Computed values

C5H8S3 in C2/c by rVV10 => frequency of the lowest Γ-point optical mode (negative values denote imaginary frequencies) 31.63 1/cm
Ga4AsBi3 in P-43m by PET-MAD-S 1.6 (machine-learned potential) => frequency of the lowest Γ-point optical mode (negative values denote imaginary frequencies) 46.15 1/cm
YAgSi in P63/mmc by PBEsol => frequency of the lowest Γ-point optical mode (negative values denote imaginary frequencies) -109.9 1/cm
RhCo4NiGa2 in R-3m by SevenNet-l3i5 (machine-learned potential) => frequency of the lowest Γ-point optical mode (negative values denote imaginary frequencies) 64.56 1/cm
MgHg2S3 in Cc by SevenNet-0 (machine-learned potential) => frequency of the lowest Γ-point optical mode (negative values denote imaginary frequencies) 24.52 1/cm
Pt2CuAl in Pmmm by HSE06 => frequency of the lowest Γ-point optical mode (negative values denote imaginary frequencies) 89.40 1/cm
MgGeTl2In2O8 in Cm by SevenNet-0 (machine-learned potential) => frequency of the lowest Γ-point optical mode (negative values denote imaginary frequencies) 48.03 1/cm
YCoAlGa in Cmc21 by PET-OMat-S (machine-learned potential) => frequency of the lowest Γ-point optical mode (negative values denote imaginary frequencies) 105.5 1/cm
In2ScPd3 in P4/mmm by BEEF-vdW => frequency of the lowest Γ-point optical mode (negative values denote imaginary frequencies) 58.10 1/cm
C6H6N2OS2 in P21, at 1 GPa by rVV10 => frequency of the lowest Γ-point optical mode (negative values denote imaginary frequencies) 59.90 1/cm
Zn3Hg2Se5 in R3m by Stillinger-Weber (force field) => frequency of the lowest Γ-point optical mode (negative values denote imaginary frequencies) 31.74 1/cm
La2SiO2 in I4/mmm by MACE-MPA-0 (machine-learned potential) => frequency of the lowest Γ-point optical mode (negative values denote imaginary frequencies) 27.07 1/cm
Sr2PdGa3 in Fmmm by PET-MAD-S 1.6 (machine-learned potential) => frequency of the lowest Γ-point optical mode (negative values denote imaginary frequencies) 56.75 1/cm
Cd3Zn8 in C2/m by PBEsol => frequency of the lowest Γ-point optical mode (negative values denote imaginary frequencies) 32.66 1/cm
BaHgP in P63/mmc by PET-OMat-S (machine-learned potential) (remark: doubtful: it relaxed to a cell whose proportions differ from the given one's by over 8%) => frequency of the lowest Γ-point optical mode (negative values denote imaginary frequencies) 39.14 1/cm
InGaAlAs3 in P3m1 by PBEsol => frequency of the lowest Γ-point optical mode (negative values denote imaginary frequencies) 42.98 1/cm